clean Ta(110) single-crystal surface, ordered monolayer of the alkyne C12H5F17 (R-C≡CH → RCC* + ½ H2, R = 1H,1H,2H,2H-perfluorodecyl), 2.61 molecules per square nanometre, with 1 in the computational cell / BEEF-vdW on rev-vdW-DF2 geometries (remark: not checked against measurements) / reaction energy per molecule relative to the uncoated surface and gas-phase molecules (negative = favorable) -4.31 eV / bare-surface work function Φ_0 5.01 eV
bare Pd(111), ordered monolayer of the phosphonic acid C4H11O3P (R-PO(OH)2 → RPO3H* + ½ H2, R = butyl), 5.09 molecules per nm², 1 per cell / optB88-vdW on rev-vdW-DF2 geometries (remark: not checked against measurements; r2SCAN+rVV10's magnetism here may be an artefact) / reaction energy per molecule relative to the uncoated surface and gas-phase molecules (negative = favorable) -1.36 eV
ZrO2(001) (monoclinic, clean surface), ordered monolayer of the amine C12H27N (R-NH2 → RNH2*, R = dodecyl), 3.73 molecules per square nanometre, with 1 in the computational cell / BEEF-vdW on rev-vdW-DF2 geometries (remark: not checked against measurements; the surface may rebuild to a lower form) / reaction energy per molecule relative to the uncoated surface and gas-phase molecules (negative = favorable) -1.83 eV
unfunctionalized GaN(10-10), ordered monolayer of the phosphonic acid C11H23O3P (R-PO(OH)2 → RPO3H* + H*, R = undec-10-enyl, H* on a surface anion), 3.04 molecules per square nanometre, with 1 in the computational cell / optB88-vdW on rev-vdW-DF2 geometries (remark: not checked against measurements; protons moved, so the layer isn't quite the equation's product) / reaction energy per molecule relative to the uncoated surface and gas-phase molecules (negative = favorable) -6.33 eV
bare MgO(100), ordered monolayer of the alcohol C8H18O (R-OH → RO* + H*, R = octyl, H* on a surface anion), 3.25 molecules per nm², 2 per cell / BEEF-vdW on rev-vdW-DF2 geometries (remark: not checked against measurements; protons moved, so the layer isn't quite the equation's product) / reaction energy per molecule relative to the uncoated surface and gas-phase molecules (negative = favorable) -1.00 eV
bare Pt(111), ordered monolayer of the phosphonic acid C11H25O4P (R-PO(OH)2 → RPO3H* + ½ H2, R = 11-hydroxyundecyl), 5 molecules per nm², 1 per cell / BEEF-vdW on rev-vdW-DF2 geometries (remark: not checked against measurements; includes a rearrangement of the surface) / reaction energy per molecule relative to the uncoated surface and gas-phase molecules (negative = favorable) -0.87 eV
bare Ir(111), ordered monolayer of the sulfonic acid C8H18O3S (R-SO3H → RSO3* + ½ H2, R = octyl), 3.93 molecules per nm², 1 per cell / rev-vdW-DF2 (remark: not checked against measurements; a thicker slab probably binds a little more strongly) / reaction energy per molecule relative to the uncoated surface and gas-phase molecules (negative = favorable) -1.54 eV / ΔE_rxn per unit area (vs uncoated surface + gas, negative if exothermic) -6.1 eV/nm²
clean Rh(111) single-crystal surface, ordered monolayer of the alcohol C4H10O (R-OH → RO* + ½ H2, R = butyl), 4.02 molecules per square nanometre, with 1 in the computational cell / rev-vdW-DF2 (remark: not checked against measurements) / reaction energy per molecule relative to the uncoated surface and gas-phase molecules (negative = favorable) -0.62 eV / ΔE_rxn per unit area (vs uncoated surface + gas, negative if exothermic) -2.5 eV/nm² / bare-surface work function Φ_0 5.46 eV
bare tetragonal SrTiO3(001), SrO-ended, ordered monolayer of the amine C8H19N (R-NH2 → RNH2*, R = octyl), 3.3 molecules per nm², 1 per cell / rev-vdW-DF2 (remark: not checked against measurements) / reaction energy per molecule relative to the uncoated surface and gas-phase molecules (negative = favorable) -1.30 eV / ΔE_rxn per unit area (vs uncoated surface + gas, negative if exothermic) -4.3 eV/nm²
bare AlN(10-10), ordered monolayer of the alcohol C10H5F17O (R-OH → RO* + H*, R = 1H,1H,2H,2H-perfluorodecyl, H* on a surface anion), 3.24 molecules per nm², 1 per cell / rev-vdW-DF2 (remark: not checked against measurements) / reaction energy per molecule relative to the uncoated surface and gas-phase molecules (negative = favorable) -3.78 eV / ΔE_rxn per unit area (vs uncoated surface + gas, negative if exothermic) -12.3 eV/nm²
clean Ni(111) single-crystal surface, ordered monolayer of the thiol C10H5F17S (R-SH → RS* + ½ H2, R = 1H,1H,2H,2H-perfluorodecyl), 2.75 molecules per square nanometre, with 1 in the computational cell / r²SCAN+rVV10 on rev-vdW-DF2 geometries (remark: not checked against measurements) / reaction energy per molecule relative to the uncoated surface and gas-phase molecules (negative = favorable) -2.56 eV / bare-surface work function Φ_0 5.01 eV
clean rutile SnO2 (110) surface, ordered monolayer of the phosphonic acid C4H11O3P (R-PO(OH)2 → RPO3H* + H*, R = butyl, H* on a surface anion), 3.11 molecules per square nanometre, with 2 in the computational cell / r²SCAN+rVV10 on rev-vdW-DF2 geometries (remark: not checked against measurements; sensitive to the slab's thickness; a proton has passed between the heads, so the equation gives their average form) / reaction energy per molecule relative to the uncoated surface and gas-phase molecules (negative = favorable) -3.95 eV